Computed values

a-SiO2 slab with 4.1 surface OH per nm², reaction O-H* + Hf(NMe2)4 → O-Hf(NMe2)3* + HNMe2 (Hf(NMe2)4 = tetrakis(dimethylamido)hafnium) at a full inhibitor layer of trimethoxy(phenyl)silane (bound by SiPh(OMe)3 + H* → SiC8H11O2* + CH4O; 2.1 per nm²), less one molecule per cell,, 1.45 nm² of surface per supercell; HSE06-D3(BJ)//r²SCAN+rVV10 (remark: not checked against measurements; one patch of a glass that a learned potential made; the reference layer relaxed to a lower form; the slab has a lower form); reaction energy from the separated reactants to the adsorbed products -2.14 eV; net reaction energy with reactants and products at infinite separation -1.61 eV
monoclinic hafnium(IV) oxide (P21/c), defect pair of hydrogen at an interstitial site and hydrogen at an interstitial site, charge state 0; r2SCAN (remark: such values missed their lab check, which had only other elements; the frozen core may make Hf's shifts 10 to 20% too large); Hf 4f initial-state CLS (binding-energy scale, perfect-crystal reference) of one atom at a distance of 2.0 Å from the defect centre 0.05 eV; initial-state contribution to the Hf 4f XPS binding-energy shift from the pristine crystal, averaged over 2 atoms 2.7 Å from the defect centre 0.10 eV; Hf 4f initial-state CLS (binding-energy scale, perfect-crystal reference) of one atom at a distance of 3.0 Å from the defect centre 0.02 eV; initial-state contribution to the Hf 4f XPS binding-energy shift from the pristine crystal, averaged over 2 atoms 3.2 Å from the defect centre 0.01 eV; Hf 4f initial-state CLS (binding-energy scale, perfect-crystal reference) of one atom at a distance of 3.6 Å from the defect centre -0.06 eV; Hf 4f initial-state CLS (binding-energy scale, perfect-crystal reference) of one atom at a distance of 4.3 Å from the defect centre -0.09 eV
bare Ru(0001), band of the rock of CH3 bonded to N (mixed with the skeletal bend at N bonded to two C and two Ru; Hf-N stretch of N bonded to two C and Hf; the 4th highest in wavenumber of 4 such; 2 modes per cell) at the reacting site after the step Hf(NMe2)4 → Hf(NMe2)3* + NMe2*, 1.0 nm² cell; r²SCAN+rVV10 (remark: such values missed their lab check in r2SCAN+rVV10; the product may have lower forms); intensity-weighted ⟨ν̃_harm⟩ 520 1/cm; ω_harm (D in place of H) 449 1/cm
W at the [1-10] Σ19 (116) symmetric tilt grain boundary in bcc Mo, one segregated atom for every 0.61 nm² of boundary; RPBE (remark: only its sign in r2SCAN was checked against measurements); solute-induced change in the work of separation per solute atom in the Rice-Wang model, lowest-energy site on either fracture surface (negative = embrittling) 0.00 eV
InGaZnO4 in the amorphous phase, random O atom, defects: none; r²SCAN with half a core hole (remark: such values missed their lab check; a learned potential made the glass); average oxygen K-edge X-ray absorption threshold of 64 sites, taken where the cross section reaches 0.25 Mb with 1 eV broadening and calibration against the measured peak of ZnO 532.08 eV; O K-edge XAS leading-edge position at a cross section of 0.25 Mb, minimum over 64 absorbing sites, with 1 eV broadening and energies calibrated to the measured ZnO peak 531.03 eV; O K-edge onset (σ = 0.25 Mb, 1 eV broadening, calibrated to expt. ZnO peak, max. of 64 sites) 533.19 eV; SD (1σ) of the O K-edge XANES onset energy over 64 sites 0.51 eV; mean O K-edge onset energy of the 5 sites coordinated by 2 Ga and 1 Zn (at a cross section of 0.25 Mb, 1 eV broadening, aligned to the experimental ZnO peak) 532.81 eV; mean O K-edge NEXAFS onset of the 6 sites having 2 In, 1 Ga and 1 Zn as bonded neighbours (threshold of 0.25 Mb, spectra broadened by 1 eV and calibrated to the experimental peak of ZnO) 531.93 eV
InMe3 adsorbed on Si(110), with one H on each top Si atom, undissociated, 0.80 molecules/nm²; r²SCAN+rVV10; shortest adsorbate–surface In–H distance 2.39 angstrom
C40 tantalum disilicide; RPBE (remark: not checked against measurements); electron-phonon coupling strength λ 0.396; λtr (∥ a) 0.396; c-axis transport electron–phonon coupling constant 0.351; logarithmic average phonon frequency ω_log 21.8 meV
the reaction cyclo[CCH2CH2CHCCHCH2CH]* → cyclo[CCCH2CH2CCHCH2CH]* + H* on Ir(111); optB88-vdW//rev-vdW-DF2 (remark: not checked against measurements); ΔE_rxn (species adsorbed separately) -0.24 eV